DFT results

PBEsol on HSE06 geometries gives B on N's site next to B on N's site in h-BN [P63/mmc] (at the measured lattice, charge +1, spin 1/2, about Cs symmetry) a total boron spin population of 0.55 electrons and a total nitrogen spin population of 0.45 electrons.